crystal & space group & theory & plasma frequency [eV] & RMS Fermi velocity [×10⁵ m/s] & ρ_0 × λ [×10⁻¹⁶ Ω m²] & lowest plasma frequency ω_p [eV] & plasma frequency along the direction where it is highest [eV] & figure of merit ρλ along the optimal transport axis [×10⁻¹⁶ Ω m²] \\
\hline
SrPdCd₂ & #63 & r²SCAN & 4.59 & 5.88 & 15.7 & 3.53 & 5.45 & 12.2 \\